We ran DFT (PBEsol) on CuAlO2 [I-42d] (+2.4% biaxial strain in the (001) plane) and found that its (001) out-of-plane strain is -3.147 %.

When Al2SeS [P-6m2] is calculated with DFT (LDA), the c13 is 10.36 GPa, the c33 is 36.89 GPa, the c44 is 8.08 GPa and the Poisson's ratio from the Hill-averaged bulk and shear moduli is 0.256.

When Mo2S3Se [P21/m] (+1% uniaxial strain along [010]) is calculated with GFN1-xTB (tight binding) (remark: doubtful: it relaxed to a cell whose proportions differ from the given one's by over 8%), the CBM effective mass is 0.84 m₀.

We ran DFT (PBE) on wurtzite ZnSe and found that its bulk elastic modulus is 58 GPa. Experiment gives ZnSe (F-43m) a bulk modulus of 59.5 GPa.

We ran MACE-MPA-0 (machine-learned potential) on B2 HfCo (remark: without LO-TO splitting) and found that its maximum zone-center phonon frequency (no LO-TO splitting) is 132 cm⁻¹.

When Al2Te3 [Cc] is calculated with HSE06@PBE, the computed Eg^dir is 2.076 eV. Experiment gives Al2Te3 (wurtzite, P63mc) an optical gap of 2.2 eV (300 K).

When L12 Pd3Au (+2% biaxial strain in the (110) plane, other dimensions held) is calculated with EAM (force field) (remark: without LO-TO splitting), the maximum zone-center phonon frequency (no LO-TO splitting) is 174 cm⁻¹.

When KYIrO4 [I4mm] is calculated with SevenNet-l3i5 (machine-learned potential) (remark: without LO-TO splitting), the maximum zone-center phonon frequency (no LO-TO splitting) is 635 cm⁻¹.

We ran AM05 on Ru3Pd2Ge2Si3 [Cmmm] (remark: doubtful: it includes the strain energy of another functional's geometry) and found that its E_f is -0.42 eV atom⁻¹.

We ran SCAN on a free-standing 2D crystal of AuCl (+1% biaxial strain in its plane) and found that its directionally averaged hole effective mass (harmonic mean) is 0.493 m₀.

When Ca3Ni3In [Pnma] is calculated with DFT (PBE), the E_f is -0.21 eV atom⁻¹.

We ran DFT (PBEsol) on CrTiN2 [P4/mmm] (+1.2% uniaxial strain along [001]) and found that its volume is 9.0 A^3/atom.